Calculated properties

Crystal, Symmetry, Functional, Remark, E_f [eV per atom]
TiAl₂, "P6/mmm, No. 191", HSE06 hybrid DFT, doubtful: it includes the strain energy of another functional's geometry, -0.32